Within mBEEF, Br at the Te position (site 2 of 7) in Ge2Sb4SeTe7 [Pm] (1 in 14) (remark: doubtful: it includes the strain energy of another functional's geometry) is found to have a ΔE_sub of 0.04 eV.
Within DFT (LDA), Ca substituting for Mg (next to 10 Mg and 2 Ni) in Mg5Ni [P-62m] (1 in 30) (remark: doubtful: it includes the strain energy of another functional's geometry) is found to have a ΔE_sub of 0.46 eV.
Bi substituting for Mo in wolframite-type NiMoO4 [P2/c] (1 in 8) was studied in DFT (LDA) (remark: not the ground state; doubtful: it includes the strain energy of another functional's geometry), where its ΔE_sub equals 5.79 eV.
Within DFT-HSE06, vanadium at the Ru position in L21 AlNbRu2 (1 in 16) is found to have a ΔE_sub of 1.08 eV.
As substituting for N in Ga3AlN3P [R3m] (1 in 12) was studied in AM05 (remark: doubtful: it includes the strain energy of another functional's geometry), where its ΔE_sub equals 1.12 eV.
Within AM05, W at the Ti position in MoTi2Zr [P4/mmm] (1 in 16) (remark: doubtful: it includes the strain energy of another functional's geometry) is found to have a ΔE_sub of 0.09 eV.
Hf at the Sc position (next to 12 Al, 3 La and 1 Sc) in Al8LaSc3 [Cm] (1 in 9) was studied in PET-OMat-S (machine-learned potential), where its ΔE_sub equals 0.48 eV.
Zn at the Co position in a sheet of AlCl6Co (1 in 4) was studied in r²SCAN+rVV10 (remark: doubtful: the cells may be in different spin or electronic states, so their differences needn't come from the stated change), where its ΔE_sub equals 1.79 eV.
Within DFT (LDA), Sb at the Se position (next to 2 Cd and 2 Zn) in CdSe4Zn3 [Amm2] (1 in 16) (remark: doubtful: it includes the strain energy of another functional's geometry) is found to have a ΔE_sub of 2.47 eV.
Pb at the In position in InSc4Se6 [P21/m] (1 in 4) was studied in PET-OMAD-S (machine-learned potential), where its ΔE_sub equals -0.06 eV.
As at the Ge position (site 8 of 9) in Ge9Si7 [Cm] (1 in 18) was studied in DFT-PBEsol (remark: doubtful: it relaxed to a cell whose proportions differ from the given one's by over 8%), where its ΔE_sub equals 0.50 eV.
Within PET-OMat-S (machine-learned potential), Sb substituting for Te (site 6 of 6) in HfMo3Se2Te6 [P3m1] (1 in 24) (remark: doubtful: it includes the strain energy of another functional's geometry) is found to have a ΔE_sub of 0.87 eV.
Co at the Ir position (8-fold site) in Al4Ir2NiPt [P4mm] (1 in 8) was studied in DFT-r2SCAN, where its ΔE_sub equals 1.06 eV.
Within N12, Si at the P position (site 2 of 2) in AsGa6P5 [P31m] (1 in 15) (remark: doubtful) is found to have a ΔE_sub of 1.90 eV.
Pd substituting for Pt (site 1 of 2) in Ti6Pt7Al16 [Fm-3m] (1 in 7) was studied in DFT-HSE06, where its ΔE_sub equals 0.79 eV.
Within MACE-MPA-0 (machine-learned potential), Nb substituting for Zr (site 3 of 3) in Zr3SSe3Te2 [P3m1] (1 in 12) (remark: doubtful: it includes the strain energy of another functional's geometry) is found to have a ΔE_sub of 2.06 eV.
Br at the S position in S4V5 [I4/m] (1 in 12) was studied in r²SCAN-L (remark: doubtful: it includes the strain energy of another functional's geometry), where its ΔE_sub equals 2.32 eV.
Ca substituting for Sr in SrPd2Al [R-3m] (1 in 8) was studied in PET-MAD-S 1.6 (machine-learned potential), where its ΔE_sub equals 0.05 eV.
Within DFT-r2SCAN, Ca substituting for Mg in MgHf2Zr [P4mm] (1 in 9) is found to have a ΔE_sub of 0.94 eV.
Si at the Ga position (site 1 of 2) in AlAs3Ga2 [C2221] (1 in 8) was studied in DFT-HSE06 (remark: doubtful: it includes the strain energy of another functional's geometry), where its ΔE_sub equals 1.89 eV.
Within r²SCAN+D3(BJ)-ATM+SOC, Au substituting for Mo in A15 Mo3Sn [Pm-3n] (1 in 24) is found to have a ΔE_sub of 1.83 eV.
Mo at the Si position in FeSi2 [P4/mmm] (1 in 16) was studied in DFT-HSE06 (remark: doubtful: it includes the strain energy of another functional's geometry), where its ΔE_sub equals 2.09 eV.
Se substituting for S (site 1 of 3) in Ag3AsS4 [Pmn21] (1 in 16) was studied in DFT (LDA) (remark: doubtful: it includes the strain energy of another functional's geometry), where its ΔE_sub equals 0.35 eV.
Within DFT-HSE06, Y substituting for In in Ti3InN [Pm-3m] (1 in 8) (remark: doubtful: it includes the strain energy of another functional's geometry) is found to have a ΔE_sub of 1.99 eV.
Sb substituting for Te in AgCd2AlTe4 [I-42m] (1 in 16) was studied in DFT-PBEsol, where its ΔE_sub equals 1.41 eV.
Pd at the Ag position in AgCu2Pt [P4/mmm] (1 in 8) was studied in DFT-r2SCAN, where its ΔE_sub equals -0.43 eV.
Sb at the Bi position in A15 BiNb3 (1 in 8) was studied in BEEF-vdW (remark: doubtful: it includes the strain energy of another functional's geometry), where its ΔE_sub equals -1.31 eV.
Lu at the Sc position in Ba3O9Sc2Zr [P-3m1] (1 in 4) was studied in optB86b-vdW (remark: doubtful: it includes the strain energy of another functional's geometry), where its ΔE_sub equals 0.35 eV.
Within r²SCAN+D3(BJ)-ATM, Mg at the In position (next to 1 P and 3 Sb) in Al3In2P3Sb2 [R3m] (1 in 8) is found to have a ΔE_sub of -0.71 eV.
Mo at the Ti position in GaNb6Ti [Amm2] (1 in 4) was studied in DFT-PBEsol, where its ΔE_sub equals 0.23 eV.
Si at the P position in P4Th3 [I-43d] (1 in 16) was studied in DFT-HSE06 (remark: doubtful: it includes the strain energy of another functional's geometry), where its ΔE_sub equals 2.42 eV.
Within PET-OMat-S (machine-learned potential), Hf at the Ti position (site 3 of 3) in Pd4RhTi5 [P4/mmm] (1 in 20) is found to have a ΔE_sub of 0.00 eV.